Simulation summary

TaN-terminated ε-TaN-type TaN(0001)/Ga(010) interface / r²SCAN+rVV10 / work of separation 1.83 J/m² / work of adhesion (at most twice the metal's surface energy) 1.83 J/m² / contact angle 67 degrees / spacing 1.90 Å
bilayer BiOCl / r²SCAN+rVV10 / work of separation 0.403 J/m² / shear stiffness 35.4 GPa/nm / gap between the layers' outermost nuclei 2.227 Å
MoO2(100)/Sr(111) interface / r²SCAN+rVV10 (remark: this method failed its lab check) / work of separation 2.20 J/m² / work of adhesion (at most twice the metal's surface energy) 0.86 J/m² / contact angle 0 degrees
tetragonal Nb5Te4(110) grown on hexagonal Ru(10-10) / r²SCAN+rVV10 / work of separation 2.59 J/m² / shortest distance across 2.47 Å / contact potential -0.89 eV
tetragonal Nb3Si2(110) grown on tetragonal InGaAs2(112) [zincblende (110)] / r²SCAN+rVV10 (remark: this method failed a lab check: work of separation) / work of separation 2.50 J/m²
Sn(100) on WSi2(101) (molybdenum disilicide structure) / r²SCAN+rVV10 / work of separation 1.70 J/m² / work of adhesion (at most twice the metal's surface energy) 1.19 J/m² / contact angle 0 degrees / spacing 2.25 Å
bilayer ZnCl2 / r²SCAN+rVV10 / work of separation 0.195 J/m² / shear stiffness 21.7 GPa/nm / gap between the layers' outermost nuclei 2.619 Å
tetragonal RbAgO(100) grown on tetragonal AlInP2(100) [zincblende (110)] / r²SCAN+rVV10 / work of separation 0.98 J/m² / shortest distance across 1.73 Å / interface dipole -2.69 eV
tetragonal MoO2(001) grown on orthorhombic Cs2P3(001) / r²SCAN+rVV10 (remark: this method failed a lab check: work of separation) / work of separation 0.45 J/m²
Si-terminated Mo5Si3(110)/TiN(001) interface / r²SCAN+rVV10 / work of separation 1.42 J/m² / work of adhesion (at most twice the metal's surface energy) 1.42 J/m² / contact angle 102 degrees / spacing 2.11 Å
tetragonal W5Si3(110) grown on trigonal GaPO4(10-12) / r²SCAN+rVV10 (remark: this method failed a lab check: work of separation) / work of separation 2.21 J/m²
F-43m InSb(110) on P-3m1 Sm2O2Se(01-11) / r²SCAN+rVV10 / work of separation 0.34 J/m² / shortest distance across 2.29 Å / interface dipole 0.80 eV
tetragonal Ga2AsP(100) [zincblende (110)] grown on monoclinic ScAl3N4(010) [wurtzite (11-20)] / r²SCAN+rVV10 / work of separation 1.28 J/m² / shortest distance across 1.78 Å / interface dipole 1.39 eV
cubic Pt(100) grown on tetragonal HgCdTe2(001) [zincblende (100)] / r²SCAN+rVV10 (remark: this method failed a lab check: work of separation) / work of separation 2.29 J/m²
cubic HoRh(110) grown on cubic GaSb(110) / r²SCAN+rVV10 (remark: this method failed a lab check: work of separation) / work of separation 2.18 J/m²
Ta2C(01−11)/Sc(0001) interface / r²SCAN+rVV10 / work of separation 3.62 J/m² / work of adhesion (at most twice the metal's surface energy) 3.00 J/m² / contact angle 0 degrees / spacing 2.32 Å
I-42d CuInTe2(110) on F-43m ZnTe(110) / r²SCAN+rVV10 / work of separation 0.89 J/m² / shortest distance across 2.55 Å / interface dipole 0.00 eV
rhombohedral Sr2NBr(10-14) grown on orthorhombic Sb2Se3(101) / r²SCAN+rVV10 / work of separation 0.66 J/m² / shortest distance across 2.00 Å / interface dipole -3.17 eV
P-4m2 Si3Ge(112) [diamond structure (110)] on Pnma GdGaO3(001) / r²SCAN+rVV10 / work of separation 1.99 J/m² / shortest distance across 1.77 Å / interface dipole 1.80 eV
cubic InP(111)B grown on orthorhombic RuGa2(001) / r²SCAN+rVV10 / work of separation 1.85 J/m² / shortest distance across 2.41 Å / interface dipole 1.35 eV
cubic TiIr3(100) grown on cubic RuS2(100) / r²SCAN+rVV10 (remark: this method failed a lab check: work of separation) / work of separation 3.39 J/m²
Fd-3m YRh2(110) on Im-3m V(110) / r²SCAN+rVV10 / work of separation 4.70 J/m² / shortest distance across 2.32 Å / contact potential -0.80 eV
orthorhombic K2PtS2(011) grown on tetragonal BaTiO3(100) / r²SCAN+rVV10 / work of separation 0.55 J/m² / shortest distance across 2.73 Å / interface dipole -1.36 eV
cubic Ni(100) grown on cubic ZrB12(100) / r²SCAN+rVV10 / work of separation 4.41 J/m² / shortest distance across 2.04 Å / contact potential 1.11 eV